First-principles data

crystal, space group, system, method, remark, substitution energy E_sub [eV]
CdI2-type nickel(IV) oxide, -, "P replacing Ni, 1/9 substitution", rVV10, -, -3.4
6H-barium ruthenium trioxide, -, "K replacing Ba (site 1 of 2), 1/6 substitution", DFT (r2SCAN), -, 3.1
γ2-Mn5Al8, R3m, "Zn substituting for Mn (next to 6 Al and 6 Mn), 1 in 10", r2SCAN+rVV10, doubtful: it includes the strain energy of another functional's geometry, 0.5
ramsdellite titania, Pnma, "Gd replacing Ti, 1/8 substitution", DFT (r2SCAN), -, 2.7
monoclinic Nb₃S, C2, "Zr replacing Nb (4-fold site), 1/24 substitution", hybrid DFT (HSE06), -, -0.4
monoclinic TaAlB, C2/c, "Cl replacing B, 1/10 substitution", hybrid DFT (HSE06), doubtful: it includes the strain energy of another functional's geometry, 6.5
B20 nickel monosilicide, -, "Mg replacing Ni, 1/16 substitution", DFT-LDA, doubtful: it includes the strain energy of another functional's geometry, 3.0
trigonal HfZrTi₄N₆, P3m1, "F replacing N (site 2 of 6), 1/24 substitution", DFT (r2SCAN), -, 0.5
tetragonal magnesium chromite, I4₁/amd, "Cd replacing Cr, 1/8 substitution", optB88-vdW, doubtful: it includes the strain energy of another functional's geometry, 3.2
K2YSbSe4, P2/m, "I substituting for Se (next to 1 Sb and 2 Y), 1 in 16", LAK, doubtful: it includes the strain energy of another functional's geometry, 1.0
rhombohedral Ba₂BiTaO₆, R3̄, "Re replacing Ta, 1/4 substitution", DFT (r2SCAN), doubtful, 5.8
hexagonal Pd₆InSb, P6̄m2, "Ga replacing In, 1/6 substitution", DFT (PBEsol), -, 0.0
rhombohedral ordered Ga₁.₅Al₁.₅BP₄, R3m, "Se replacing P (site 1 of 8), 1/24 substitution", DFT-LDA, doubtful: it includes the strain energy of another functional's geometry, 0.4
orthorhombic ordered Cd₀.₅Zn₀.₅S₀.₂₅Se₀.₇₅, Amm2, "Hg replacing Cd, 1/8 substitution", DFT-LDA, doubtful: it includes the strain energy of another functional's geometry, 0.7
orthorhombic AuSbTe₂, Cmmm, "I replacing Te, 1/16 substitution", DFT (r2SCAN), -, 0.3
V2TiMoS8, Pmm2, "Cd substituting for V (site 2 of 2), 1 in 4", r2SCAN+D3(BJ), -, 5.1
YSc2In3Te6, C2/m, "I substituting for Te (site 1 of 2), 1 in 18", hybrid DFT (HSE06), -, 0.8
cubic BaAuGe, P2₁3, "Sb replacing Ge, 1/8 substitution", hybrid DFT (HSE06), -, -0.6
trigonal Ca₃IrIn₃Ge₂, P31m, "As replacing Ge, 1/6 substitution", BEEF-vdW, -, -1.0
tetragonal Mg₄Ag₃In, P4/mmm, "Ga replacing In, 1/4 substitution", hybrid DFT (HSE06), -, 0.0
rhombohedral Al₆Ge₅, R3̄c, "Ga replacing Ge (6-fold site), 1/30 substitution", hybrid DFT (HSE06), doubtful, 0.5
trigonal Ba₃ScZr₂O₉, P3̄m1, "K replacing Ba (site 2 of 2), 1/6 substitution", DFT (PBEsol), -, 4.5
β-lutetium disilicate, -, "Ba replacing Lu, 1/6 substitution", vdW-DF-cx, doubtful: it includes the strain energy of another functional's geometry, 4.2
orthorhombic Ca₃MnN₃, Cmcm, "C replacing N (5-fold site), 1/12 substitution", DFT (PBEsol), -, 2.2
K5HBr4, I4/mmm, "Cs substituting for K (next to 6 Br), 1 in 15", SevenNet-l3i5 (machine-learned potential), -, 0.2
tetragonal Mg₅PdIn, P4/mmm, "Ag replacing In, 1/4 substitution", PET-OMat-S (machine-learned potential), -, 0.0
2H-barium nickel trioxide, -, "Al replacing Ni, 1/6 substitution", DFT (r2SCAN), doubtful, -3.8
triclinic TiMo₃Se₃Te₅, P1, "S replacing Se (next to 1 Mo and 2 Ti), 1/6 substitution", DFT (r2SCAN), doubtful: it includes the strain energy of another functional's geometry, -0.4
rhombohedral SrInB₂O₆, R3̄, "Ge replacing B, 1/8 substitution", PET-OMat-S (machine-learned potential), -, 1.5
triclinic Hf₂TiPd₄As₄, P1, "Lu replacing Hf (15-fold site), 1/6 substitution", MS0, doubtful: it includes the strain energy of another functional's geometry, -0.4
K2MnCl6, Fm-3m, "F substituting for Cl, 1 in 24", DFT (PBEsol), -, -1.7
LaTi2Rh2, I4/mmm, "Lu substituting for La, 1 in 5", DFT (r2SCAN), -, 0.0